1. TiN [Fm-3m], cleavage through a sheet of P on N sites in the (100) plane, 2.79 P per nm² or 1 per 4 primitive cells of the plane, neutral cell, cut between atomic planes 2.12 Å apart, with Ti and N outermost on both sides: DFT-r2SCAN (remark: not checked against measurements) change in rigid work of separation per P atom relative to the pure crystal -1.27 eV, σ_max of the rigid traction–separation curve 27.2 GPa, relative shift of the maximum traction from the pure-crystal value -15.1 %
2. CoSi2 [Fm-3m], cleavage through a sheet of P on Si sites in the (111) plane, fluorite-type structure, 2.05 P per nm² or 1 per 4 primitive cells of the plane, neutral cell, cut between atomic planes 1.53 Å apart, with Si outermost on both sides: DFT-r2SCAN (remark: not checked against measurements) change in rigid work of separation per P atom relative to the pure crystal -0.95 eV, σ_max of the rigid traction–separation curve 29.4 GPa, relative shift of the maximum traction from the pure-crystal value -4.3 %